DFT results

Compound  Space group  Theory  Real dielectric function ε1(633 nm)  Imaginary relative permittivity (2nk) at 633 nm
PtAg6Au  P4/mmm  r2SCAN  -12  8.0
Co2Fe2Y  I4/mmm, no. 139  r2SCAN  1.0  26
Al2CuY6  P42/mnm, no. 136  r2SCAN  -2.2  17
Ag3BO3 (silver orthoborate)  P63/mmc, no. 194  r2SCAN+rVV10  5.1  1.6
Pt4CaSi2  P42/mnm, no. 136  r2SCAN  0.81  23
AlAuV2  I4/mmm, no. 139  r2SCAN  15  18
BaAu12  I4/mmm  r2SCAN  -10  11
Ga6IrNi5  C2/m, no. 12  r2SCAN  -0.47  11
BiCa4As2  I-42d, no. 122  r2SCAN+rVV10  6.4  0.58
InAuPdSc  F-43m, no. 216  r2SCAN  -6.5  6.8
Ca2CoRh2Ir2B4  Fmmm  r2SCAN  3.5  20
SrCaMgAl  F-43m  r2SCAN  -3.7  21
YRh2IrC  P4/mmm  r2SCAN  12  27
AuAgZr4N2  Amm2, no. 38  r2SCAN  -2.8  20
La3Bi2Se  P-3m1  r2SCAN+rVV10  9.6  9.3
SnNiSr  C2/m, no. 12  r2SCAN  -1.6  12
Pd4Pt4Sb  I4/mmm  r2SCAN  -13  24
InRhRuSc  Pmmm, no. 47  r2SCAN  3.8  20
Y3Ag4Zn2  Amm2  r2SCAN  -0.36  18
InNbTi  C2/m, no. 12  r2SCAN  5.7  22
Zn3Ag2Gd  P6/mmm, no. 191  r2SCAN  -9.9  11
CuIn2SbO6  R3  r2SCAN  3.7  0.80
SnSbTeSe2  P21/m  r2SCAN+rVV10  17  12
In3Bi  I4/mmm  r2SCAN+rVV10  -31  25